According to r2SCAN, an added iridium atom in amorphous SiOₓ at x = 1.5 (charge 0, mean over cells' lowest sites) (remark: this method missed its lab check; the glass is a bond-switching model) has a distance from Ir to its nearest atom of 2.21 Å.

According to G0W0@ωB97X-D3(BJ)//ωB97X-D3(BJ), gaseous BiPh3 (name: triphenylbismuth) (remark: not checked against measurements) has a binding energy of occupied level 8 (counted from the highest, with levels of like energy grouped) of 12.6 eV, a binding energy of occupied level 9 (counted from the highest, with levels of like energy grouped) of 13.3 eV, a binding energy of occupied level 10 (counted from the highest, with levels of like energy grouped) of 14.3 eV, a binding energy of occupied level 11 (counted from the highest, with levels of like energy grouped) of 14.8 eV, a binding energy of occupied level 12 (counted from the highest, with levels of like energy grouped) of 15.1 eV and a binding energy of occupied level 13 (counted from the highest, with levels of like energy grouped) of 16.5 eV.

At the TASK on r2SCAN geometries level, Zn2SnO4 (P4122) with Ce on 3.12% of the Zn sites (7.7×10²⁰ cm⁻³) (periodic array of neutral dopants, site beside 4 O, at the undoped r2SCAN lattice, no spin-orbit coupling) (remark: not checked against measurements; the relaxation didn't fully converge) shows a Fermi level above the conduction band edge (undoped host with as many electrons in jellium) of 0.893 eV.

At the PBEsol level, monoclinic HfO2 (100) twin boundary, Zr on Hf site (charge 0, one solute atom per 1.10 nm²) (remark: not checked against measurements) shows a segregation energy from a substitutional site in bulk HfO2 (negative if bound) (most stable site) of 0.00 eV.

According to optB88-vdW on rev-vdW-DF2 geometries, an ordered monolayer of the phosphonic acid C4H11O3P (R-PO(OH)2 → RPO3H* + ½ H2, R = butyl) on clean RuAl(110) surface (3.19 molecules per nm², 2 per cell) (remark: not checked against measurements; r2SCAN+rVV10's magnetism here may be an artefact; noisy by about 0.05 eV) has a work function of the uncoated surface of 4.92 eV.

According to r2SCAN+rVV10, the band of the Si-O stretch of OH bonded to Si (4 modes per cell) at the reacting site before the step O-H* + Hf(NMe2)4 → O-Hf(NMe2)3* + HNMe2 on β-Si3N4(0001) with 6.0 OH and 6.0 NH per nm² (1.5 nm² cell) has a mean length of the stretching bonds of 1.632 Å and a Cartesian force constant between the bond's two atoms (along the bond) of 26.0 eV/Å².

At the r2SCAN level, a C–Si defect pair (C_Al–Si_Al) in sapphire (alumina) (charge -1, C1 symmetry, local vibrational mode: the 2nd highest of 5) shows a share of the mode's kinetic energy (on the defect's Si) of 0.39, a share of the mode's kinetic energy (on an O 1.60 Å from the defect's Si) of 0.33, a share of the mode's kinetic energy (on an O 1.61 Å from the defect's Si) of 0.18, a share of the mode's kinetic energy (on the defect's C) of 0.03 and an angle of the motion from the c axis (for the defect's Si) of 87 degrees.

According to HSE06 ΔSCF on r2SCAN+rVV10 geometries, a surface Ga atom (bonded to 4 O, and to O of the adsorbate; 1.1 Å below the adsorbate-free surface's top heavy atom) beside the adsorbed product of the step O-MoF5* + H2O → O-MoF4(OH)* + HF (earlier: MoF6 binds at O-H and loses F as HF) on a-InGaZnO4 functionalized with OH at 6.9 groups/nm² (coverage 0.86 per nm²) (remark: its lab check passed, but had no case like this; one small patch, and a learned potential made the glass; the surface is metastable, as it has a lower form; its calibration, in a metal, may not carry over; the product may have lower forms) has a core-level Ga 2p3/2 binding energy (from the vacuum level of the adsorbate-free surface, calibrated to one measured line) of 1122.41 eV.